triclinic CaGe₂O₅, V(Ge)[0] (site 3 of 3), 32-atom supercell, referenced to the pure elements
functional: MACE-MPA-0 (machine-learned potential)
remark: doubtful
defect formation enthalpy ΔHf: 10.93 eV

HfGeO4 (Cmmm), neutral Ge vacancy, 24-atom cell, from the pure elements
functional: GGA-PBE
defect formation enthalpy ΔHf: 10.20 eV

rhombohedral PtNiTe₂ (R3m), Ni(Pt)[0], (0001) biaxial strain ε = +1.5%, 28-atom cell, relative to the pure elements
functional: MACE-MPA-0 (machine-learned potential)
remark: doubtful: it includes the strain energy of another functional's geometry
defect formation enthalpy ΔHf: 0.36 eV

rhombohedral SnSiGe₂ (R3m), V(Sn)[0], 28-atom supercell, referenced to the pure elements
functional: PET-OMAD-S (machine-learned potential)
defect formation enthalpy ΔHf: 1.66 eV

trigonal WMoS₃Se (P3m1), Oᵢ[0], 24-atom supercell, referenced to the pure elements
functional: PBE+D3(BJ)
defect formation enthalpy ΔHf: 1.63 eV

orthorhombic ScNbO₄ (Pmc2₁), V(O)[0] (site 2 of 4), 24-atom supercell, referenced to the pure elements
functional: GGA-PBE
defect formation enthalpy ΔHf: 5.14 eV

monoclinic Ga₂AlAs₃ (Cm), Liᵢ[0], (001) biaxial strain ε = -1%, 30-atom cell, relative to the pure elements
functional: PET-OMat-S (machine-learned potential)
defect formation enthalpy ΔHf: -0.21 eV

monoclinic H₆AlO₄Cl (C2/c), Cuᵢ[0], 48-atom supercell, referenced to the pure elements
functional: GGA-PBEsol
defect formation enthalpy ΔHf: 3.48 eV

trigonal Si₂GeSn (P3m1), V(Sn)[0], 36-atom supercell, referenced to the pure elements
functional: GGA-PBE
defect formation enthalpy ΔHf: 2.53 eV

triclinic La₄Y₂O₉ (P1̄), V(Y)[0], 30-atom supercell, referenced to the pure elements
functional: GGA-PBEsol
defect formation enthalpy ΔHf: 12.36 eV

KLaHf2O6 (I-42m), neutral La-on-Hf antisite, 40-atom cell, from the pure elements
functional: r²SCAN
defect formation enthalpy ΔHf: 5.43 eV

t-Te, Fᵢ[0], 27-atom supercell, referenced to the pure elements
functional: RPBE
remark: doubtful: it includes the strain energy of another functional's geometry
defect formation enthalpy ΔHf: -1.14 eV